GeSi3 (R3m, No. 160), (0001)-plane biaxial strain: -1.5%; GFN1-xTB (tight binding); strain energy per atom: 5.662 meV per atom; average of the two in-plane principal stresses (tension taken as positive): -2.733 GPa
CdZn5S5Se (P3m1, No. 156), (11-20)-plane biaxial strain: -1%; DFT (PBE); strain energy per atom: 1.685 meV per atom; average of the two in-plane principal stresses (tension taken as positive): -1.152 GPa
Li6SiMoO8 (Pm, No. 6), (001)-plane biaxial strain: +3%; PET-OMAD-S (machine-learned potential); strain energy per atom: 7.063 meV per atom; average of the two in-plane principal stresses (tension taken as positive): 3.466 GPa
VFe2Al (Fm-3m), +1% biaxial strain in the (110) plane; SevenNet-l3i5 (machine-learned potential); strain energy per atom: 1.818 meV per atom; average of the two in-plane principal stresses (tension taken as positive): 2.494 GPa